We ran ωB97M-V//r2SCAN+rVV10 on the reaction SiH4(g) + Cl* → H* + SiH3Cl(g) (exchange with a surface group; the two bonds swap partners) at a surface Si atom on strained Si0.75Ge0.25(001)-(2×1):Cl, lattice-matched in plane to Si (strain −1.0%) (surface supercell of 2.36 nm²) (remark: not checked against measurements; includes a rearrangement after desorption; one random arrangement of the alloy) and found that its effective energy barrier including the desorption step (largest climb from any state to any later state) is 1.63 eV. When Si dangling bond back-bonded to two Si and one O near the Al2O3/Si(001) interface (0.6 Å into the Si from interface 2, the lower (001) face of Si against Al2O3, total charge +1, reaction: Si-H → bare Si + H in a nearby bond) is calculated with HISS (remark: one path at one site in one model; the same calculation in HSE06 missed its lab check), the energy of the transition state relative to the neutral passivated site alone and a hole at the valence edge of Si is 2.33 eV and the energy of the final state relative to the neutral passivated site alone and a hole at the valence edge of Si is 1.60 eV. We ran RPBE on an Si2=N• dangling bond near the Si2N2O/Si(001) interface (4.7 Å into the amorphous Si2N2O from interface 2, total charge 0, reaction: N-H + H′2 → N-H′ + HH′) (remark: one path at one site in one model; not checked against measurements) and found that its E_IS − [E(neutral passivated site) + E(H2, gas)] is 1.17 eV, its ΔE_TS relative to a lone neutral passivated DB and H2 gas is 3.77 eV and its energy of the reaction end point, taking the isolated charge-neutral passivated site plus H2(g) as zero is 1.17 eV. When an interstitial boron atom in ordered Sc0.125Al0.875N (Cm) (ordered structure, atoms exchanged with the bulk elements) is calculated with HSE06 (remark: a lower state may be missing; not checked against measurements), the defect formation enthalpy with the Fermi energy at midgap is 2.75 eV, the defect charge state q (E_F at midgap) is 2 e, the E_f(q = +3, E_F = E_VBM) is -5.12 eV, the E_f(q = +2, E_F = E_VBM) is -2.63 eV, the E_f(q = +1, E_F = E_VBM) is 0.35 eV and the E_f(q = -1, E_F = E_VBM) is 9.22 eV. We ran r2SCAN ΔSCF on r2SCAN+rVV10 geometries on an F atom (bonded to Si of the surface) of reacted MoF6 (split into CH3F5Mo (with CH3 from the slab, with no bond to the surface) and F (on Si)) on amorphous SiO2 with 2.1 OSiMe3 and 2.1 OH per nm² (adsorption density 0.69 nm⁻²) (remark: not checked against measurements; one small patch, and a learned potential made the glass; the surface is metastable, as it has a lower form; other products may be lower) and found that its F 1s binding energy shift relative to F bonded to Mo in gas-phase MoF6 is -1.50 eV, its initial-state contribution to the F 1s core-level shift relative to F bonded to Mo in gas-phase MoF6 is -1.66 eV and its final-state component ΔE_final of the F 1s shift from F bonded to Mo in MoF6 gas is 0.16 eV. We ran r2SCAN+rVV10 on SiMe3(NEt2) adsorbed on bare Cu(111) (coverage 1.14 per nm², intact) and found that its net charge of the adsorbed species by Bader partitioning is -0.01 e and its work function change upon adsorption is -0.81 eV. We ran ωB97M-V//PBE0-D3(BJ) on the gas-phase reaction Sr(iPr-amd)2 + H2O → Sr(OH)(iPr-amd) + HiPr-amd (iPr-amd: N,N'-diisopropylacetamidinato) (remark: not checked against measurements; the saddle lies below the separated products; the reactants first form a complex; the barrier from the reactants' complex may be much higher) and found that its Δ‡H (one step, 298 K, from separated reactants) is -75.2 kJ mol⁻¹, its ΔG^‡ at 298 K, 1 bar for one step, referenced to isolated reactants is -26 kJ mol⁻¹, its ΔG^‡ at 500 K, 1 bar for one step, referenced to isolated reactants is 9 kJ mol⁻¹ and its ΔG^‡ at 700 K, 1 bar for one step, referenced to isolated reactants is 42 kJ mol⁻¹. When migration of the Mn(Al)–V(Al) pair in aluminium (Al) (path: the lowest for long-range travel) is calculated with RPBE (remark: a rival form or path lies close; the same calculation in PBEsol missed its lab check), the volume of migration, defined as +∂E_m/∂p is 7.4 Å3, the biaxial strain sensitivity of the activation energy for migration, (111) plane, tension positive, signed minimum over orientations is -57 meV/%, the strain derivative of the migration barrier for biaxial strain in the (111) plane (tensile positive), maximum over orientations is -18 meV/%, the (∂E_m/∂ε)_min over orientations, uniaxial stress along [100], tension positive is -58 meV/% and the max. dE_m/dε over orientations (uniaxial stress ∥ [100], tensile ε > 0) is 14 meV/%. We ran PBE0-D3(BJ) on the gas-phase reaction SeClI → SeCl + I and found that its Se-I internuclear distance to the outgoing ligand in the undissociated reactant is 2.492 Å, its total Wiberg-Mayer bond order to the dissociating ligand is 1.02, its relaxed force constant of the breaking bond is 187 N/m, its total Bader charge of the departing ligand in the reactant complex is 0.00 e and its electronic bond dissociation energy without fragment relaxation is 205 kJ mol⁻¹. We ran LAK on r2SCAN geometries on an In atom (bonded to 4 O at 2.02 to 2.17 Å) in reduced-density amorphous InGaZnO4 (ρ = 5.24 g cm⁻³) (melt-quench model no. 4, without defects) (remark: such values missed their lab check, which had only other elements; a learned potential made the glass) and found that its ¹¹⁵In NQCC (C_Q) is 321 MHz. We ran transition-state theory on r2SCAN+rVV10 on the reaction RuCp2 → Ru(C5H5)* + C5H5* (RuCp2 = bis(cyclopentadienyl)ruthenium) on bare NiAl(110) (0.92 nm² cell, gas at 10 Pa) (remark: this method missed its lab check on sticking probabilities; a higher saddle may lie on the way; a lower path may exist; other bonds change too; the saddle covers only part of the step; with estimated vibrations) and found that its log₁₀ of the Arrhenius prefactor for the surface reaction starting from the adsorbed state, in s⁻¹, at 250 °C is 12.6 and its log10 of the forward rate constant from the adsorbed state (s⁻¹) at 250 °C is -1.7. We ran HSE06 on r2SCAN geometries on an O atom (bonded to 2 Ga and 1 Zn; 2.51 Å from the defect) at an O vacancy (charge +2; the missing O was bonded to 1 Ga and 3 Zn; nearest metals Zn at 2.0 Å, Zn at 2.5 Å, Zn at 2.7 Å, Ga at 2.8 Å and Ga at 3.1 Å) in a-InGaZnO (In:Ga:Zn = 1:3:6) (remark: such values missed their lab check; a learned potential made the glass; includes a lasting rearrangement of the glass) and found that its ¹⁷O quadrupolar coupling constant C_Q is 6.15 MHz. We ran HSE06 on a phosphorus vacancy next to a gallium vacancy in gallium(III) phosphide (GaP) (charge -3, spin 1/2, about Cs symmetry, nucleus: P with 4 Ga at 2.34 to 2.42 Å, 5.77 Å from the atom with the most spin, mean of 2 alike) and found that its spin density integrated over the atom's Voronoi cell is 0.034 electrons, its s-projected spin magnetization within the atom's PAW sphere is 0.006 electrons, its p contribution to the site's PAW-sphere spin magnetisation is 0.015 electrons and its N_d↑ − N_d↓ in the atom's PAW sphere is 0.001 electrons. When the rutile SnO2 (101)[010] symmetric tilt grain boundary is calculated with r2SCAN (remark: not checked against measurements), the σ_GB (grain boundary energy) is 0.132 J/m² and the interfacial excess volume per unit area is -0.03 Å. We ran r2SCAN on interstitial iodine (I(i)) diffusion in scandium trialuminide (Al3Sc) (Pm-3m) (highest transition state on the 3D diffusion pathway, I neighbors Al ×6 and Sc ×2, host Al moved off-lattice, with I dislodging one Al and taking its place in the equilibrium geometry) and found that its lower vibrational energy ħω of I perpendicular to the migration path (host atoms fixed) is 16 meV and its energy ħω of the higher of the two I modes transverse to the diffusion path (frozen lattice) is 19 meV. When a Si dangling bond (backed by two Si and one O) with added OH near the interface of HfO2 on Si(001) (0.5 Å deep in Si, interface 1, top HfO2/Si(001) interface) is calculated with HSE06 (remark: one site in one model; the site was built around H, so may be tight; a lower structure may be missing; not checked against measurements), the passivation reaction energy (negative if exothermic) exchanging atoms with O2 molecules and H2 molecules (Fermi level at mid-gap of Si) is -4.78 eV and the energy change on passivation by H2O, giving off 1/2 H2, with the Fermi level at the centre of the silicon band gap (negative if energy is released) is -2.17 eV. When the gas-phase reaction [Hf(OEt)4]2 → 2 Hf(OEt)4 is calculated with ωB97M-V//PBE0-D3(BJ) (remark: not checked against measurements), the ΔH_diss(298 K) is 170.9 kJ mol⁻¹, the ΔG_rxn at 298 K and 1 bar is 84 kJ mol⁻¹, the ΔG_rxn at 500 K and 1 bar is 25 kJ mol⁻¹ and the ΔG_rxn at 700 K and 1 bar is -31 kJ mol⁻¹. We ran r2SCAN on Pca2₁ Hf0.5Zr0.5O2 with Gd on 12.5% and Ta on 12.5% of the cation sites (zero stress, single Hf12Zr12Gd4Ta4O64 SQS, homogeneous polarization switching via Pbcm, O ions crossing the cation planes) (remark: not checked against measurements) and found that its polarization switching barrier is 138.6 meV per formula unit, its ΔE(reversed − initial), same dopant site occupancy is 0.4 meV per formula unit and its spontaneous polarisation along c, taken as half the switched charge is 68.9 μC/cm². We ran r2SCAN+rVV10 on CF4 on 4H-SiC(0001) terminated by one H atom per surface Si atom (not dissociated, surface concentration 1.02E14 cm-2) and found that its net charge of the adsorbed species by Bader partitioning is -0.02 e and its VL shift upon adsorption is -0.02 eV. When the reaction [C2H3O2]* + Mo(MeCp)(CO)2(NO) → [C2H3O2]Mo(MeCp)(CO)(NO)* + CO (Mo(MeCp)(CO)2(NO) = dicarbonyl(methylcyclopentadienyl)(nitrosyl)molybdenum) at a full inhibitor layer of acetic acid (bound by AcOH + NH2* → C2H3O2* + NH3; 4.3 per nm²) on amorphous Si3N4, surface groups: 4.3 NH2/nm² + 4.3 NH/nm² (1.16 nm² slab cell, gas phase at 10 Pa) is calculated with transition-state theory on r2SCAN+rVV10 (remark: not checked against measurements; an unconfirmed saddle; its edge-sharing tetrahedra may be unusually reactive; one patch of a glass that a learned potential made; the slab has a lower form; with estimated vibrations), the Arrhenius E_a of the reaction from the adsorbed state at 250 °C is 1.96 eV, the log₁₀ of the Arrhenius prefactor for the surface reaction starting from the adsorbed state, in s⁻¹, at 250 °C is 12.4, the log10 of the forward rate constant from the adsorbed state (s⁻¹) at 250 °C is -6.6, the log10 of the reverse rate constant in s⁻¹ at 250 °C is 7.5 and the log10 of the reactive sticking probability at 250 °C is -17.0. When AlMe3 adsorbed on a free monolayer of h-BN (not dissociated, surface concentration 0.74E14 cm-2) is calculated with r2SCAN+rVV10 in VASP (remark: not checked against measurements; counts from the monomer, though the vapour can be largely dimers), the adsorption energy (negative if bound) is -0.60 eV. We ran r2SCAN+rVV10 on rev-vdW-DF2 geometries on an ordered monolayer of the alkene C14H28 (Si-H* + R-CH=CH2 → Si-CH2CH2R*, R = dodecyl) on H-terminated Si(111) (one H per surface Si atom) (remark: not checked against measurements; a small difference, which magnifies errors) and found that its differential reaction energy per molecule from 3.13 to 3.91 molecules/nm² (negative = favorable) is -2.9 eV and its differential reaction energy per molecule from 3.91 to 5.21 molecules/nm² (negative = favorable) is -0.1 eV. We ran HSE06 on r2SCAN+rVV10 geometries on wurtzite AlN with Ge on 18.8% of the cation sites and compensating vacancies on 6.25% of the cation sites (stress-free, one quasi-random Al36Ge9N48 cell, uniform polarization reversal through the layered hexagonal structure) and found that its calculated band gap (at the transition state) is 3.56 eV. We ran r2SCAN + harmonic transition-state theory on an N vacancy near the interface of Si3N4 on polar GaN surfaces (1.4 Å into the amorphous Si3N4 from interface 2, the N face, (000-1), of GaN against Si3N4, total charge +1, reaction: the N vacancy + H2 → 2 H on its cations) (remark: one path at one site in one model; the bonds that change differ from those named; the reactants have a lower arrangement; only H's modes are counted; no tunnelling; not checked against measurements) and found that its KIE (k_H/k_D) of the forward reaction at 125 °C is 1.9 and its KIE (k_H/k_D) of the forward reaction at 400 °C is 1.8. When rhodium aluminide (RhAl) (Pm-3m) is calculated with PBEsol + defect scattering theory (remark: not checked against measurements; may not be converged with the cell's size), the residual resistivity per at.% excess Rh in the dilute limit, with Al vacancies as the compensating defect is 9.30 micro-ohm cm and the residual resistivity per at.% excess Al in the dilute limit, with Rh vacancies as the compensating defect is 10.2 micro-ohm cm. When RuO(chd) adsorbed on Ru(10-11) (chd: 1,3-cyclohexadiene) is calculated with RPBE//rev-vdW-DF2 (remark: the same calculation in rev-vdW-DF2 missed its lab check), the E_f (vs. Ru(s), CH4(g), H2O(g), H2(g)) is 6.94 eV. We ran r2SCAN ΔSCF on HSE06 geometries on an O atom (bonded to 1 H at 0.98 Å, 1 Zn at 1.97 Å and 1 In at 2.14 Å; bonded to the added H; 1.7 Å into the amorphous In3GaZn2O8 from the interface) at an O vacancy with added 2 H (charge +2; 2.0 Å into the amorphous In3GaZn2O8 from the interface) in a stack of a-Al2O3-coated a-In3GaZn2O8 (remark: atoms' shifts narrowly missed their lab check; one small model of the interface; includes a wider rearrangement of the stack; the passivant doesn't stay bonded at the defect) and found that its ΔE_B(O 1s) relative to the same atom in the defect-free system is 1.89 eV. When the water-induced splitting of the Si–N linkage of Si(NH2)(OH)2-NHSiH3 (a molecular model of silicon nitride) in aqueous media (associative mechanism, in pure water, 3 extra water molecules treated explicitly) is calculated with ωB97M-V/C-PCM//B3LYP-D4 (remark: this method missed its lab check), the G_rel of the product complex (25 °C, reference: infinitely separated reactants) is -27.3 kJ mol⁻¹. When the Cu–Hf pair (neutral atoms, isolated) (lowest-energy state found, zero impact parameter, as a function of c.m. collision energy) is calculated with scalar-relativistic ωB97M-V (remark: not checked against measurements), the r_min(E = 300 eV) is 0.854 Å, the r_min(E = 1000 eV) is 0.646 Å and the r_min(E = 3000 eV) is 0.4717 Å. When a C atom (bonded to 2 H, C and Al) of intact adsorbed AlEt3 on bare RuAl (110) substrate (adsorption density 1.00 nm⁻²) is calculated with r2SCAN ΔSCF on r2SCAN+rVV10 geometries (remark: not checked against measurements), the core-level C 1s binding-energy shift (relative to C bonded to 2 H, C and Al in gaseous AlEt3, after adding the adsorbate-free surface's work function) is -1.21 eV, the initial-state part of the C 1s shift (relative to C bonded to 2 H, C and Al in gaseous AlEt3, after adding the adsorbate-free surface's work function) is 0.78 eV and the final-state (screening) part of the C 1s shift (relative to C bonded to 2 H, C and Al in gaseous AlEt3, after adding the adsorbate-free surface's work function) is -1.99 eV. When the elementary step *Al(CH3CH(CH3)O)(C2H5) → *Al(CH3CH(CH3)O) + *C2H5 on Al3Ti(110) (Al termination) is calculated with RPBE//rev-vdW-DF2, the forward barrier E_a,fwd, referenced to the adsorbed reactant is 0.75 eV. We ran B2GP-PLYP-D3(BJ)//ωB97X-D3(BJ) on the gas-phase dissociative electron attachment e⁻ + Hf(vinyl)Cl3 → HfCl3⁻ + C2H3 (remark: not checked against measurements) and found that its minimum energy thermochemically required for the reaction at 0 K is 2.47 eV.